First-principles data

DFT (r2SCAN) run on YNi2In in Pmma finished: density ρ = 7.56 g/cm³, formation energy ΔEcp relative to the most competing phases = -11 meV atom⁻¹, cohesive energy per atom = 4.42 eV per atom, total DOS at the Fermi energy = 0.69 per eV per atom